{"compound": "beta-Ga2O3", "space_group": "C2/m", "system": "pair made of Fe incorporated on the Ga sublattice and N incorporated on the O sublattice, charge +1, spin 5/2, on the Ga site with 6 O at a mean 2.00 Å and the O site with 3 Ga at a mean 1.87 Å, about Cs symmetry, nucleus: Fe with 5 O at 1.94 to 2.13 Å and 1 N at 2.09 Å, part of the defect and with the most spin", "method": "DFT-HSE06", "remark": "transition-metal guests' couplings missed their lab check; the orbital term is left out, and may be large", "principal ⁵⁷Fe hyperfine value (smallest in size) [MHz]": -20.0, "principal ⁵⁷Fe hyperfine value (middle in size) [MHz]": -20.2, "principal ⁵⁷Fe hyperfine value (largest in size) [MHz]": -20.9, "core-polarization part of the isotropic ⁵⁷Fe hyperfine coupling [MHz]": -29.6}